DFT results

According to transition-state theory on r2SCAN+rVV10, the reaction Si-CH3 + HCl → Si-Cl + CH4 of one molecule with one Si-CH3 bond in hydrogenated amorphous silicon carbonitride (a-SiCN:H, 39 at.% H, Si<sub>36</sub>N<sub>22</sub>C<sub>28</sub>H<sub>54</sub> cell) (at one 1.86 Å bond picked as typical, with the attacked Si bonded to 2 N and 2 C, and the leaving C to 3 H and 1 Si at angles of 110°, 110° and 113° to the bond) (remark: not checked against measurements; the glass is a bond-switching model; the highest of 2 saddles; a higher saddle may lie on the way; no tunnelling or back reaction) has a decadic logarithm of the kinetic prefactor in s⁻¹ with the zero-point vibrational term at 900 °C of 12.5.

According to CCSD(T)//ωB97X-D3(BJ), the gas-phase dissociative ionization e⁻ + SiH3(SiMe3) → SiH2(SiMe3)⁺ + H + 2 e⁻ (remark: not checked against measurements) has a minimum energy thermochemically required for the reaction at 0 K of 10.85 eV.

According to r2SCAN + T-matrix and Boltzmann transport, the point defect C<sub>Ga</sub> in cubic gallium(III) antimonide (charge +1, no free-carrier scattering, 1e20 defects/cm³) (remark: this method missed its lab check on dopants that give free carriers; the defect's scattering is probably a little low) has a 200 K lattice thermal conductivity of 37.2 W/(m K), a 400 K lattice thermal conductivity of 19.5 W/(m K) and a 600 K lattice thermal conductivity of 12.8 W/(m K).

According to DD-PBE0 on r2SCAN geometries, one additional Na atom in an amorphous SiO<sub>2</sub> network carrying one OH group per six Si atoms (charge +1, Fermi level at mid-gap, mean over cells' lowest sites) (remark: not checked against measurements; the glass is a bond-switching model) has a solution energy with a gas-phase Na atom as reference of -3.80 eV.

According to CCSD(T)//ωB97X-D3(BJ), the gas-phase dissociative electron attachment e⁻ + EtC≡CEt → CH3CH2CC⁻ + C2H5 (parent molecule: 3-hexyne) (remark: not checked against measurements) has a minimum energy thermochemically required for the reaction at 0 K of 2.47 eV.

At the PBE0-D3(BJ) level, the gas-phase reaction Si(CH3)3(OCH(CH2N(CH3)2)(CH3)) → Si(CH3)3(OCH(CH2NCH3)(CH3)) + CH3 (remark: not checked against measurements) shows a ΔH<sub>rxn</sub> at 298 K of 311.3 kJ mol⁻¹ and a reaction entropy change, ΔS<sub>r</sub>, at 298 K and 1 bar of 187 J/(mol K).

At the RPBE//r2SCAN+rVV10 level, the etch reaction Co(s) + 3 CO(g) → Co(CO)3(g) of solid cobalt (P63/mmc) (remark: only r2SCAN+rVV10 has a lab check's verdict) shows an energy of the overall reaction per atom removed of -0.74 eV.

At the HSE level, Al on Si's site next to interstitial F in α-quartz SiO2 (P3221) (charge -1, spin 1/2, about C1 symmetry) shows a summed spin population Σρ(Al) of 0.00 electrons, a summed spin population Σρ(F) of 0.24 electrons, a summed spin population Σρ(O) of 0.77 electrons and a summed spin population Σρ(Si) of -0.01 electrons.

At the r²SCAN level, a Zn atom (bonded to 4 O at 1.91 to 2.10 Å) in amorphous In-Ga-Zn oxide (In:Ga:Zn = 1:1:2) (defect-free, quenched sample 1) (remark: such values missed their lab check; a learned potential made the glass) shows a C_Q (e²qQ/h) of ⁶⁷Zn of 23.5 MHz and a η<sub>Q</sub> of 0.43.

According to r2SCAN with semicore states, a Zn atom (bonded to 5 O at 1.96 to 2.47 Å) in amorphous In-Ga-Zn oxide (In:Ga:Zn = 4:2:3) (defect-free, quenched sample 6) (remark: such values missed their lab check; a learned potential made the glass) has a C_Q (e²qQ/h) of ⁶⁷Zn of 13.0 MHz.

At the r²SCAN level, an In atom (bonded to 6 O at 2.09 to 2.41 Å) in indium zinc oxide (amorphous, 5 In per 1 Zn) (defect-free, quenched sample 1) (remark: such values missed their lab check, which had only other elements; a learned potential made the glass; the sign means little, as η is near 1) shows a ¹¹⁵In quadrupolar coupling constant C_Q of -185 MHz and a η<sub>Q</sub> of 0.94.

According to ωB97M-V//ωB97X-D3(BJ), the exit-channel complex of the gas-phase MoI<sub>4</sub> + SiH<sub>3</sub> → MoI<sub>3</sub> + SiH<sub>3</sub>I abstraction (quartet) (remark: not checked against measurements) has an enthalpy relative to the separated reactants at 298 K of -147.0 kJ mol⁻¹.

According to r²SCAN, an O atom (bonded to 3 In at 2.04 to 2.10 Å) in amorphous InGaZnO<sub>4</sub> (defect-free, quenched sample 4) (remark: such values missed their lab check; a learned potential made the glass) has a C_Q (e²qQ/h) of ¹⁷O of 5.02 MHz and a η<sub>Q</sub> of 0.29.

According to harmonic transition-state theory on RPBE//rev-vdW-DF2, the reaction MoH2Cp2* → MoH2(cyclo[CCHCHCHCH])(Cp)* + H* on Mo(110) precovered with 11.4 O per nm² (1.75 nm² cell) (remark: the layer has a lower arrangement that the search missed; the barrier may be far too high, as the path may not begin at the reactant's lowest pose; the layer rearranges into a higher form than its reference, and a lower one may exist; may be too fast, as any rise to the separated fragments isn't counted) has a log10 of the probability of reaction per impinging gas molecule at 300 °C, provided the layer does not block it of -18.7.

At the HSE level, Zr-site Mn in free-standing 1T-ZrS<sub>2</sub> single layer (remark: one charge is never the lowest in HSE06 (negative U); such values missed their lab check) shows a (2+/+) defect level above the top of the valence band of 0.25 eV, a (2+/+) defect level below the bottom of the conduction band of 1.80 eV and an ε(+2/+1) − E<sub>vac</sub> of -6.86 eV.

At the r2SCAN+rVV10//rev-vdW-DF2 level, *HCOOH → *HCOO + *H on Rh(111) predosed with carbon to 4.0 atoms nm⁻² (1.01 nm² cell) (remark: the same calculation in rev-vdW-DF2 missed its lab check on clean surfaces' barriers; the slab's lower magnetic state isn't used) shows a forward activation barrier from the adsorbed reactant of 0.70 eV and an activation barrier for the back reaction starting from separately adsorbed products of 1.04 eV.

At the r2SCAN+rVV10 level, an unsupported 8-cation-layer (011) slab cleaved from ferroelectric o-ZrO<sub>2</sub> (Pca21) (polar axis c, at +3% biaxial strain, with 1 × (OH⁻ added on the positive face and H⁺ added on the negative face) per 40 Å² cell) (remark: not checked against measurements) shows an average nearest-neighbour bond length in cation plane 7 starting from the polarisation's positive face of 2.164 Å and an average nearest-neighbour bond length in cation plane 8 starting from the polarisation's positive face of 2.102 Å.

According to harmonic transition-state theory on optB88-vdW//rev-vdW-DF2, the reaction Ni(CH3CH(CH3)NC(CH2)NCH(CH3)CH3)(iPr-amd)* → Ni(iPr-amd)* + CH3CH(CH3)NC(CH2)NCH(CH3)CH3* on Si-terminated NiSi2(111) (iPr-amd: N,N'-diisopropylacetamidinate) (remark: the same calculation in rev-vdW-DF2 missed its lab check on barriers; close to its periodic image, so may depend on the cell's size) has a log10(k<sub>f</sub>/s⁻¹) at 200 °C of 11.0, a log10(k<sub>f</sub>/s⁻¹) at 300 °C of 11.3, a log10(k<sub>f</sub>/s⁻¹) at 400 °C of 11.5 and a common logarithm of the rate constant of the back reaction in s⁻¹ per site, at 300 °C and unit coverages of -0.3.

At the r2SCAN+rVV10 level, monoclinic (P21/c) ZrO2 with Ga on 6.25% of the cation sites and Ta on 6.25% of the cation sites (stress-free, one quasi-random Zr28Ga2Ta2O64 cell) (remark: not checked against measurements) shows a total energy relative to the ferroelectric orthorhombic phase (Pca21) of -31.1 meV per formula unit.

At the r2SCAN with HSE06 band edges level, interstitial Ti in GaAl7N8 (Cm) (an ordered alloy, in the growth that favours it most, with chemical potentials relative to the elements of -2.6 eV for Ti) (remark: a lower state may be missing; an unsure finite-size correction; not checked against measurements) shows an E<sub>f</sub>(q = +4, E<sub>F</sub> = E<sub>VBM</sub>) of -0.59 eV and an E<sub>f</sub>(q = +3, E<sub>F</sub> = E<sub>VBM</sub>) of 0.54 eV.

At the PBE0-D3(BJ)//ωB97X-D3(BJ) level, the Cl-loss channel forming CF<sub>2</sub>Cl⁻ in DEA to gaseous CF<sub>2</sub>Cl<sub>2</sub> (remark: not checked against measurements) shows a minimum energy thermochemically required for the reaction at 0 K of 1.57 eV.

At the r2SCAN+rVV10 level, one H2O molecule in Si<sub>27</sub>C<sub>18</sub>O<sub>45</sub>H<sub>54</sub> model of porous organosilicate glass (SiCOH) with two methyls for every three silicon atoms (at one cell's bottleneck, centred 1.65 Å from the nearest atom of the undisturbed glass, closest contact H to H 2.36 Å) (remark: this method missed its lab check on average over such films; the glass is a bond-switching model; a lower path may be missing) shows a permeation barrier (highest point on the lowest-barrier path through the glass, relative to the free gas) of -0.24 eV, a diffusion barrier (highest point on the lowest-barrier path through the glass, relative to the lowest-energy site) of 0.20 eV and a ZPVE contribution to the permeation energy barrier of 0.05 eV.

According to r²SCAN, an N-Al2Ga dangling bond near the polar Al<sub>0.25</sub>Ga<sub>0.75</sub>N/Si<sub>3</sub>N<sub>4</sub> interfaces (0.8 Å into the Al0.25Ga0.75N from interface 2, the N face, (000-1), of Al0.25Ga0.75N against Si3N4, total charge 0, reaction: N• + H2 → N-H + H) (remark: one path at one site in one model; the released atom ends up bonded, not free; the H2 is bound to the site; not checked against measurements) has a transition-state energy relative to the isolated neutral dangling bond and gas-phase H<sub>2</sub> of 0.35 eV and a reaction energy referenced to isolated reactants, with the products fully separated of -0.07 eV.

According to rev-vdW-DF2, one molybdenum atom incorporated on the cobalt sublattice of CoSi at 0.9 Å below the Co/Si-terminated (100) face has a height of Mo relative to the top atomic plane of the clean surface of -0.62 Å, a displacement Δr of Mo from its nominal lattice site of 0.29 Å, a d<sub>min</sub>(Mo–Si) of 2.45 Å, a d<sub>min</sub>(Mo–Co) of 2.72 Å, a net charge on molybdenum (Bader partitioning) of 0.24 e and a maximum relaxation distance of any host atom of 0.38 Å.